gas-phase EI fragmentation NiCl₂(C₂H₄) + e⁻ → [NiCl(C₂H₄)]⁺ + Cl + 2e⁻; ωB97M-V//ωB97X-D3(BJ) (remark: not checked against measurements); thermochemical threshold energy at 0 K 11.29 eV
gas-phase reaction e + TaF(OH) → Ta(OH) + F⁺ + 2e; B2GP-PLYP-D3(BJ)//ωB97X-D3(BJ) (remark: not checked against measurements; a ground state's spin is unsure; spin-contaminated); thermochemical threshold energy at 0 K 24.12 eV
gas-phase dissociative ionization e⁻ + nBuOH → CH3CH2CH2CHOH + H⁺ + 2 e⁻, parent molecule: 1-butanol; CCSD(T)//ωB97X-D3(BJ); thermochemical threshold energy at 0 K 17.63 eV
the gas-phase dissociative ionization e⁻ + CuMe2 → CuMe + CH3⁺ + 2 e⁻; r²SCAN-D4//ωB97X-D3(BJ) (remark: not checked against measurements; the double hybrid and the other functionals disagree); thermochemical threshold energy at 0 K 11.56 eV
gas-phase dissociative electron attachment e⁻ + W(CO)5(NCMe) → W(CO)4(NCMe)⁻ + CO, NCMe: acetonitrile; r²SCAN-D4//ωB97X-D3(BJ) (remark: not checked against measurements); thermochemical threshold energy at 0 K 0.46 eV
dissociative electron capture by gaseous SbO₂Br to give SbOBr⁻ and atomic oxygen; B2GP-PLYP-D3(BJ)//ωB97X-D3(BJ) (remark: not checked against measurements); thermochemical threshold energy at 0 K 0.27 eV
the gas-phase dissociative ionization e⁻ + SbH2(NH2) → SbH2 + NH2⁺ + 2 e⁻; B2GP-PLYP-D3(BJ)//ωB97X-D3(BJ) (remark: not checked against measurements); thermochemical threshold energy at 0 K 13.59 eV
dissociative electron capture by gaseous CFI₂ to give CFI⁻ and atomic iodine; r²SCAN-D4//ωB97X-D3(BJ) (remark: not checked against measurements); thermochemical threshold energy at 0 K -0.12 eV
electron-impact ion-pair formation from gas-phase RuO₂I giving RuO₂⁺ and I⁻; CCSD(T)//ωB97X-D3(BJ) (remark: not checked against measurements; some of this molecule's thresholds have a large triples correction); thermochemical threshold energy at 0 K 9.18 eV
dissociative electron capture by gaseous RhH(OAc)₂ to give Rh(OAc)₂⁻ and atomic hydrogen; B2GP-PLYP-D3(BJ)//ωB97X-D3(BJ) (remark: not checked against measurements); thermochemical threshold energy at 0 K 0.83 eV
the gas-phase dissociative ionization e⁻ + Ir(OH)2 → Ir(OH)⁺ + OH + 2 e⁻; PBE0-D3(BJ)//ωB97X-D3(BJ) (remark: not checked against measurements; a ground state's spin is unsure); thermochemical threshold energy at 0 K 12.58 eV
dissociative ionization of gaseous Nb(OH)₃ by electron impact to give Nb(OH)₂ + OH⁺ + 2 e⁻; r²SCAN-D4//ωB97X-D3(BJ) (remark: not checked against measurements; a ground state's spin is unsure); thermochemical threshold energy at 0 K 17.22 eV